Calculated properties

Within GGA-PBEsol, cubic SnBaO3 (initial space group P4mm) (remark: without LO-TO splitting) is found to have a highest-frequency Γ mode without LO–TO splitting of 605 cm⁻¹. In the lab, it shows a highest zone-centre phonon of 723 cm⁻¹ (cubic perovskite, single crystal, LO3 mode, flux-grown, far-IR spectroscopy). alpha-PbCsBr3 (uniaxial [110] strain of +3%, laterally clamped) was studied in PET-OMAD-S (machine-learned potential) (remark: without LO-TO splitting), where its highest-frequency Γ mode without LO–TO splitting equals 93 cm⁻¹.